## SiCl* on Ni/Si-terminated NiSi(111), 1.16 nm² cell
RPBE//rev-vdW-DF2 results
remark: not checked against measurements
average formation energy per adsorbate at a coverage of 0.9 nm⁻², relative to gas-phase SiH4, HCl and H2: -1.41 eV
average formation energy per adsorbate at a coverage of 3.5 nm⁻², relative to gas-phase SiH4, HCl and H2: -1.14 eV
average formation energy per adsorbate at a coverage of 6.9 nm⁻², relative to gas-phase SiH4, HCl and H2: -0.77 eV
average formation energy per adsorbate at a coverage of 8.6 nm⁻², relative to gas-phase SiH4, HCl and H2: -0.60 eV
average formation energy per adsorbate at a coverage of 9.5 nm⁻², relative to gas-phase SiH4, HCl and H2: -0.42 eV

## an adlayer of atomic H on Co/Si-terminated CoSi(100), 1.17 nm² cell
r²SCAN+rVV10//rev-vdW-DF2 results
remark: not checked against measurements; the slab's lower magnetic state isn't used
E_form per adsorbate (mean, 20.5 nm⁻², H2(g) reference): -0.22 eV

## surface-bound Al(CH3) on the (111) facet of iridium, 1.03 nm² cell
r²SCAN+rVV10//rev-vdW-DF2 results
remark: not checked against measurements
adlayer formation energy per adsorbate at 9.7/nm², with bulk Al, gaseous CH4 and gaseous H2 as reference states: -1.46 eV

## atomic C adlayer on the Si/Ti-terminated C54-TiSi2(131) surface (a < b < c), 1.11 nm² cell
optB88-vdW//rev-vdW-DF2 results
remark: not checked against measurements; the surface itself rearranges; lies above a mixture of thinner and denser layers in rev-vdW-DF2; may be far too high, as forms that rebuild the surface were set aside
ΔEf per adsorbate at 9.0 nm^-2 vs. CH4(g) and H2(g), mean: 1.87 eV

## an adlayer of SiH on Si-terminated NiSi2(111), 1.15 nm² cell
optB88-vdW//rev-vdW-DF2 results
remark: not checked against measurements
ΔEf per adsorbate at 0.9 nm^-2 vs. SiH4(g) and H2(g), mean: -0.07 eV
ΔEf per adsorbate at 5.2 nm^-2 vs. SiH4(g) and H2(g), mean: -0.44 eV
ΔEf per adsorbate at 9.5 nm^-2 vs. SiH4(g) and H2(g), mean: -0.17 eV

## N-terminated ε-TaN(10-11) covered with atomic chlorine, 1.12 nm² cell
RPBE//rev-vdW-DF2 results
remark: not checked against measurements; the surface itself rearranges; at best metastable in rev-vdW-DF2; a forced packing, past saturation
E_form per adsorbate (mean, 14.3 nm⁻², Cl2(g) reference): -0.77 eV

## an adlayer of CN on Al-terminated θ-CuAl2(001), 1.46 nm² cell
r²SCAN+rVV10//rev-vdW-DF2 results
remark: not checked against measurements; the surface itself rearranges; at best metastable in rev-vdW-DF2; lies above a mixture of thinner and denser layers in rev-vdW-DF2; may be far too high, as forms that rebuild the surface were set aside
average formation energy per adsorbate at a coverage of 11.6 nm⁻², relative to gas-phase CH4, NH3 and H2: 2.94 eV

## adlayer of hfac on Ru(0001), 1.59 nm² cell, hfac: hexafluoroacetylacetonate
optB88-vdW//rev-vdW-DF2 results
remark: not checked against measurements; a forced packing, past saturation
⟨ΔEf⟩ per adsorbate at 3.8 nm⁻² vs. H2O(g), CH4(g), HF(g), H2(g): 8.78 eV
⟨ΔEf⟩ per adsorbate at 4.4 nm⁻² vs. H2O(g), CH4(g), HF(g), H2(g): 9.29 eV

## an adlayer of CN on Si-terminated MnP-type RhSi(011) (axes b < a < c), 1.58 nm² cell
optB88-vdW//rev-vdW-DF2 results
remark: not checked against measurements; the surface itself rearranges; at best metastable in rev-vdW-DF2
average formation energy per adsorbate at a coverage of 11.4 nm⁻², relative to gas-phase CH4, NH3 and H2: 2.92 eV

## atomic C adlayer on Si-terminated hexagonal MoSi2(10-11), 1.07 nm² cell
rev-vdW-DF2 results
remark: not checked against measurements
ΔEf per adsorbate at 0.9 nm^-2 vs. CH4(g) and H2(g), mean: 1.57 eV

## adlayer of N(CH3)2 on Al-terminated γ-TiAl(110), 1.37 nm² cell
rev-vdW-DF2 results
remark: not checked against measurements; the surface itself rearranges
average formation energy per adsorbate at a coverage of 6.6 nm⁻², relative to gas-phase CH4, NH3 and H2: 1.76 eV

## surface-bound CH on the (0001) facet of cobalt, 0.85 nm² cell
optB88-vdW//rev-vdW-DF2 results
remark: not checked against measurements
ΔEf per adsorbate at 1.2 nm^-2 vs. CH4(g) and H2(g), mean: 1.05 eV
ΔEf per adsorbate at 4.7 nm^-2 vs. CH4(g) and H2(g), mean: 1.02 eV
ΔEf per adsorbate at 7.1 nm^-2 vs. CH4(g) and H2(g), mean: 1.01 eV
ΔEf per adsorbate at 10.6 nm^-2 vs. CH4(g) and H2(g), mean: 1.10 eV
ΔEf per adsorbate at 14.1 nm^-2 vs. CH4(g) and H2(g), mean: 1.22 eV
ΔEf per adsorbate at 16.5 nm^-2 vs. CH4(g) and H2(g), mean: 1.36 eV

## surface-bound (CH3)3CN on the (110) facet of molybdenum, 1.75 nm² cell
RPBE//rev-vdW-DF2 results
remark: not checked against measurements; the surface itself rearranges; a forced packing, past saturation
average formation energy per adsorbate at a coverage of 4.6 nm⁻², relative to gas-phase CH4, NH3 and H2: 4.29 eV
average formation energy per adsorbate at a coverage of 5.1 nm⁻², relative to gas-phase CH4, NH3 and H2: 4.89 eV

## an adlayer of dmap on Ni(111), 0.85 nm² cell, dmap: 1-dimethylamino-2-propoxide
rev-vdW-DF2 results
remark: not checked against measurements
⟨ΔEf⟩ per adsorbate at 1.2 nm⁻² vs. CH4(g), H2O(g), NH3(g), H2(g): 3.11 eV
⟨ΔEf⟩ per adsorbate at 2.4 nm⁻² vs. CH4(g), H2O(g), NH3(g), H2(g): 3.53 eV
⟨ΔEf⟩ per adsorbate at 3.5 nm⁻² vs. CH4(g), H2O(g), NH3(g), H2(g): 3.90 eV
⟨ΔEf⟩ per adsorbate at 4.7 nm⁻² vs. CH4(g), H2O(g), NH3(g), H2(g): 4.21 eV

## an adlayer of atomic Si on Ru/Si-terminated CsCl-type RuSi(110), 0.97 nm² cell
r²SCAN+rVV10//rev-vdW-DF2 results
remark: not checked against measurements
ΔEf per adsorbate at 1.0 nm^-2 vs. SiH4(g) and H2(g), mean: 0.08 eV
ΔEf per adsorbate at 10.3 nm^-2 vs. SiH4(g) and H2(g), mean: -0.29 eV
ΔEf per adsorbate at 12.3 nm^-2 vs. SiH4(g) and H2(g), mean: -0.30 eV
ΔEf per adsorbate at 14.4 nm^-2 vs. SiH4(g) and H2(g), mean: -0.25 eV

## NH adsorbate layer on the Si termination of ZrSi2(021) (axis convention c < a < b), 0.92 nm² cell
optB88-vdW//rev-vdW-DF2 results
remark: not checked against measurements; the surface itself rearranges; at best metastable in rev-vdW-DF2; may be far too high, as forms that rebuild the surface were set aside
ΔEf per adsorbate at 17.5 nm^-2 vs. NH3(g) and H2(g), mean: -0.31 eV

## atomic P adlayer on Al/Ni-terminated NiAl(110), 0.94 nm² cell
r²SCAN+rVV10//rev-vdW-DF2 results
remark: not checked against measurements
ΔEf per adsorbate at 1.1 nm^-2 vs. PH3(g) and H2(g), mean: -1.17 eV
ΔEf per adsorbate at 4.3 nm^-2 vs. PH3(g) and H2(g), mean: -1.13 eV
ΔEf per adsorbate at 6.4 nm^-2 vs. PH3(g) and H2(g), mean: -0.96 eV
ΔEf per adsorbate at 8.5 nm^-2 vs. PH3(g) and H2(g), mean: -0.86 eV
ΔEf per adsorbate at 10.7 nm^-2 vs. PH3(g) and H2(g), mean: -0.74 eV
ΔEf per adsorbate at 12.8 nm^-2 vs. PH3(g) and H2(g), mean: -0.63 eV

## CH3O adlayer on Si-terminated TaSi2(10-12), 1.53 nm² cell
rev-vdW-DF2 results
remark: not checked against measurements; the surface itself rearranges; lies above a mixture of thinner and denser layers in rev-vdW-DF2
average formation energy per adsorbate at a coverage of 7.9 nm⁻², relative to gas-phase CH4, H2O and H2: 0.18 eV

## atomic Br adlayer on Hf/N-terminated HfN(100), 1.03 nm² cell
r²SCAN+rVV10//rev-vdW-DF2 results
remark: not checked against measurements; the program warned about an electronic state
E_form per adsorbate (mean, 8.8 nm⁻², Br2(g) reference): -2.83 eV

## surface-bound C2H5 on the (111) facet of rhodium, 1.01 nm² cell
optB88-vdW//rev-vdW-DF2 results
ΔEf per adsorbate at 1.0 nm^-2 vs. CH4(g) and H2(g), mean: 0.91 eV
ΔEf per adsorbate at 2.0 nm^-2 vs. CH4(g) and H2(g), mean: 0.90 eV
ΔEf per adsorbate at 3.0 nm^-2 vs. CH4(g) and H2(g), mean: 0.89 eV
ΔEf per adsorbate at 4.0 nm^-2 vs. CH4(g) and H2(g), mean: 0.88 eV
ΔEf per adsorbate at 5.0 nm^-2 vs. CH4(g) and H2(g), mean: 0.94 eV
ΔEf per adsorbate at 6.0 nm^-2 vs. CH4(g) and H2(g), mean: 1.06 eV

## SiH* on Co/Si-terminated CoSi2(110), 1.21 nm² cell
RPBE//rev-vdW-DF2 results
remark: not checked against measurements; at best metastable in rev-vdW-DF2
ΔEf per adsorbate at 12.4 nm^-2 vs. SiH4(g) and H2(g), mean: -0.17 eV
ΔEf per adsorbate at 13.2 nm^-2 vs. SiH4(g) and H2(g), mean: -0.06 eV
ΔEf per adsorbate at 14.0 nm^-2 vs. SiH4(g) and H2(g), mean: 0.01 eV

## atomic N adlayer on Al/Rh-terminated RhAl(110), 1.01 nm² cell
optB88-vdW//rev-vdW-DF2 results
remark: not checked against measurements; the surface itself rearranges
E_form per adsorbate (mean, 5.9 nm⁻², N2(g) reference): 0.09 eV
E_form per adsorbate (mean, 7.9 nm⁻², N2(g) reference): 0.18 eV
E_form per adsorbate (mean, 9.9 nm⁻², N2(g) reference): 0.22 eV
E_form per adsorbate (mean, 11.9 nm⁻², N2(g) reference): 0.28 eV

## an adlayer of atomic P on Ni-terminated δ-Ni2Si(100) (axes b < a < c), 1.05 nm² cell
RPBE//rev-vdW-DF2 results
remark: not checked against measurements; the surface itself rearranges
ΔEf per adsorbate at 11.5 nm^-2 vs. PH3(g) and H2(g), mean: -0.35 eV

## CH3C* on Al/Ir-terminated IrAl(110), 1.02 nm² cell
RPBE//rev-vdW-DF2 results
remark: not checked against measurements; at best metastable in rev-vdW-DF2; a forced packing, past saturation; lies above a mixture of thinner and denser layers in rev-vdW-DF2
ΔEf per adsorbate at 10.8 nm^-2 vs. CH4(g) and H2(g), mean: 3.86 eV